{"formula": "monoclinic ZrLi2F6", "sg": "P21/c, no. 14", "xc": "r2SCAN meta-GGA", "formation energy [eV per atom]": -3.69}
{"formula": "orthorhombic RhNi2Te4", "sg": "Imma, no. 74", "xc": "r2SCAN meta-GGA", "plasma frequency [eV]": 3.09, "rms Fermi velocity [×10⁵ m/s]": 3.97, "resistivity times mean free path [×10⁻¹⁶ Ω m²]": 22.4, "lowest plasma frequency [eV]": 2.97, "highest plasma frequency [eV]": 3.30, "resistivity times mean free path along best axis [×10⁻¹⁶ Ω m²]": 19.3}